crystal & symmetry & case & functional & remark & result & observed \\
\hline
PuOs2Ge2 & I4/mmm & - & hybrid DFT (HSE06) & - & D(E) averaged from about 0.2 eV below to about 0.2 eV above EF 0.407 states/eV per atom; electron spin polarization in an energy window around EF 0.02 %; largest local spin magnetic moment μ_spin 4.984 μB & - \\
SnSe2 & Pa-3 & - & DFT (LDA) & - & calculated Eg 0.00 eV & SnSe2 (P-3m1): band gap = 1.0 eV (n-type) \\
SnGeSi4C4 & Cm & pressure: 12 GPa & hybrid DFT (HSE06) & - & D(E) averaged from about 0.2 eV below to about 0.2 eV above EF 0.058 states/eV per atom & - \\
Ca2NdRuO6 & Fm-3m & - & SevenNet-l3i5 (machine-learned potential) & - & E_f -2.13 eV atom⁻¹ & - \\
Ti4Mn3Rh & P4/mmm & - & MACE-MPA-0 (machine-learned potential) & - & stiffness matrix element C44 57.83 GPa; Poisson's ratio (Voigt–Reuss–Hill average) 0.314; aggregate compressional wave velocity VP 6.201 km/s; transverse acoustic velocity vT in polycrystalline form 3.231 km/s; θD from the mean sound velocity 450.9 K & - \\
Zr3TaC2 & C2/m & - & OFR2 & - & mean atomic volume 16.1 Å3/atom & - \\
La2GaAl2Sn & P-6m2 & - & TM & - & mean atomic volume 24.9 Å3/atom & - \\
Ga4N2PAs & P3m1 & ordering with P3m1 symmetry, 30% of pairs unlike & optB88-vdW & - & D(E) averaged from about 0.4 eV below to about 0.4 eV above EF 0.077 states/eV per atom & - \\
Cu4CdHgSn2Se4Te4 & Amm2 & - & PET-OMat-S (machine-learned potential) & - & lowest optical phonon frequency at Γ (imaginary shown as negative) 29.09 cm-1 & - \\
Ir4Cd3Si & I4/mmm & - & hybrid DFT (HSE06) & - & calculated Eg 0.00 eV & - \\
BaAg2P2 & I4/mmm & - & PET-OMat-S (machine-learned potential) & - & stiffness matrix element C44 29.04 GPa; Poisson's ratio (Voigt–Reuss–Hill average) 0.306; aggregate compressional wave velocity VP 3.946 km/s; transverse acoustic velocity vT in polycrystalline form 2.087 km/s; θD from the mean sound velocity 248.7 K & - \\
RbNa2Ag3P2 & R-3m & - & DFT-PBEsol & - & mean atomic volume 23.1 Å3/atom & - \\
InSbSTe2 & Imm2 & - & SevenNet-l3i5 (machine-learned potential) & - & lowest optical phonon frequency at Γ (imaginary shown as negative) -107.3 cm-1 & - \\
Cu3AuSn6 & R-3m & ε_[0001] = -3%, uniaxial & vdW-DF2 & - & D(E) averaged from about 0.2 eV below to about 0.2 eV above EF 0.413 states/eV per atom & - \\
PdGe4 & Ccce & - & DFT-PBEsol & doubtful & D(E) averaged from about 0.2 eV below to about 0.2 eV above EF 0.325 states/eV per atom & - \\
PdCuSn4 & P4/mmm & ε_[001] = -0.75%, uniaxial & DFT (r2SCAN) & - & mean transverse normal strain 0.267 % & - \\